PBEsol predicts that FeGe<sub>2</sub>Mn (P4/mmm, #123) (-1.5% biaxial strain in the (100) plane) has a DOS near E<sub>F</sub> (about ±0.2 eV) of 0.727 states/eV per atom, an average electron speed at the Fermi level of 3.074 10⁵ m/s, a spin polarization ratio near the Fermi energy of -35.30 %, a highest spin moment of any atom of 0.717 Bohr magnetons, an energy difference ΔE with respect to the unstrained lattice of 5.930 meV per atom and an average in-plane stress (tensile positive) of -5.345 GPa.
PBEsol predicts that L12 Co<sub>3</sub>Pt has a DOS near E<sub>F</sub> (about ±0.2 eV) of 1.215 states/eV per atom, an average electron speed at the Fermi level of 3.291 10⁵ m/s, a spin polarization ratio near the Fermi energy of -63.92 %, a Hill-averaged shear modulus G<sub>H</sub> of 112.5 GPa, an aggregate Young's modulus Y (VRH) of 291.3 GPa and an elastic stiffness constant C<sub>11</sub> of 321.3 GPa.
BEEF-vdW gives Hf<sub>2</sub>SeTe (P-6m2, #187) a DOS near E<sub>F</sub> (about ±0.2 eV) of 0.326 states/eV per atom and an average electron speed at the Fermi level of 4.148 10⁵ m/s.
HSE06 gives IrMoNi<sub>3</sub>Rh<sub>3</sub> (P-4m2, #115) a DOS near E<sub>F</sub> (about ±0.2 eV) of 0.912 states/eV per atom.